crystal & system & theory & remark & result \\
\hline
the reaction BH2OC(CF3)(CHC(CF3)(O))* → BHOC(CF3)(CHC(CF3)(O))* + H* on Ir(100) & - & rev-vdW-DF2 & not checked against measurements; a lower, chelated state may have been missed & energy of reaction with all species adsorbed separately -1.41 eV \\
the reaction Zr(cyclo[C(CH2)CHCHCHCH])(MeCp)* → Zr(MeCp)* + cyclo[C(CH2)CHCHCHCH]* on Al-terminated D023-ZrAl3(110) & - & optB88-vdW//rev-vdW-DF2 & this method puts whole depositions too far uphill & energy of reaction with all species adsorbed separately -0.56 eV \\
hydroxylated α-Al2O3(0001), with 15.3 bridging OH per nm² & reaction O-H* + O-SiHCl2* → (O)2SiHCl* + HCl (later ligand exchange; following O-H* + SiHCl3 → O-SiHCl2* + HCl; the grafted Si is bonded to one O of the surface), 1.37 nm² cell & HSE06-D3(BJ)//r2SCAN+rVV10 & not checked against measurements & reaction energy to separated products at the most favourable site found 0.50 eV \\
the reaction CH3CH2I* → CH3CHI* + H* on Rh(111) precovered with 5.0 I per nm² & 1.01 nm² cell & rev-vdW-DF2 & not checked against measurements & energy of reaction with all species adsorbed separately 0.28 eV \\
CHC* → C2* + H* step on a θ-CuAl$_2$(101) slab with mixed Al/Cu termination & - & optB88-vdW//rev-vdW-DF2 & not checked against measurements; the surface itself rearranges & energy of reaction with all species adsorbed separately 0.47 eV \\
*H$_2$O → *OH + *H on N(CH$_3$)$_2$*-precovered Mo(321), 3.6 N(CH$_3$)$_2$* nm⁻² & 1.11 nm² cell & r2SCAN+rVV10//rev-vdW-DF2 & not checked against measurements & energy of reaction with all species adsorbed separately -2.09 eV \\
step in which adsorbed AlI$_3$ and adsorbed NiCl$_2$ react to give adsorbed AlClI$_3$ and adsorbed NiCl on Al-terminated NiAl(100) & - & optB88-vdW//rev-vdW-DF2 & this method puts whole depositions too far uphill; an adsorbate has partly split & energy of reaction with all species adsorbed separately -0.24 eV \\
bare Ge(100), with buckled dimers (p(2×2)) & reaction Si2Cl6 → SiCl3* + SiCl3* (dissociative adsorption; SiCl3 = trichlorosilyl), 1.28 nm² cell & RPBE//r2SCAN+rVV10 & not checked against measurements & energy of reaction, from isolated reactants to product -0.78 eV \\
surface step Hacac(a) → acac(a) + H(a) on a RuAl(110) slab terminated by both Al and Ru & Hacac: acetylacetone (enol), acac: acetylacetonate & RPBE//rev-vdW-DF2 & not checked against measurements & energy of reaction with all species adsorbed separately -0.75 eV \\
elementary step SiH$_3$Cl* → SiH$_3$* + Cl* on NbSi$_2$(10-12) (Si termination) with CH$_3$ pre-adsorbed at 7.8 per nm² & 1.53 nm² cell & RPBE//rev-vdW-DF2 & not checked against measurements; the surface itself rearranges; the layer rearranges into a higher form than its reference, and a lower one may exist; may include a further rebuilding of the surface & energy of reaction with all species adsorbed separately -0.23 eV \\
hydroxylated (0001) surface of α-quartz SiO$_2$ with 9.7 geminal Si-OH groups per nm² & etch step (*O)2SiF2 + HCl(g) + NH3(g) → (*O)SiClF2 + *OH + NH3(g) (HCl breaking the Si-O back bond, with NH3 as the proton's relay), 1.44 nm² cell & HSE06-D3(BJ)//r2SCAN+rVV10 with a CCSD(T) cluster correction & not checked against measurements & overall reaction energy (isolated reactants to isolated products) 0.77 eV; ΔE (separated reactants → adsorbed products) 0.30 eV \\
loss of SiI$_3$ from cyclo[C(CH$_2$CH$_3$)(SiI$_3$)CHCHCHCH](a) to give EtCp(a) + SiI$_3$(a) on CoSi$_2$ (Co/Si-terminated (110) surface) & - & rev-vdW-DF2 & not checked against measurements & energy of reaction with all species adsorbed separately -1.66 eV \\
hydroxylated m-ZrO$_2$(-111) with 4.5 bridging OH per nm² & reaction O-H* + O-Zr(NEt2)3* → (O)2Zr(NEt2)2* + HNEt2 (later ligand exchange; following O-H* + Zr(NEt2)4 → O-Zr(NEt2)3* + HNEt2; the grafted Zr is bonded to two O of the surface), 1.33 nm² cell & RPBE//r2SCAN+rVV10 & not checked against measurements & reaction energy to the infinitely separated products, at the most favorable site found -1.12 eV; reaction energy excluding product desorption 0.12 eV \\
the reaction Si3H8* + F* → SiH3SiH2SiH2* + HF* on Si-terminated HfSi(210) (axes b < c < a) & - & RPBE//rev-vdW-DF2 & not checked against measurements; an adsorbate has partly split & energy of reaction with all species adsorbed separately 1.02 eV \\
reaction Al(acac)I* → AlI* + acac* on Al-terminated Ni2Al3(10-11) & acac: acetylacetonate & r2SCAN+rVV10//rev-vdW-DF2 & this method puts whole depositions too far uphill & energy of reaction with all species adsorbed separately 0.23 eV \\